Compound & Space group & Method & Density of electronic states at ε$_{F}$ [per eV per atom] \\
\hline
orthorhombic MnRhPt$_{3}$ & Cmcm, No. 63 & r2SCAN meta-GGA & 0.88 \\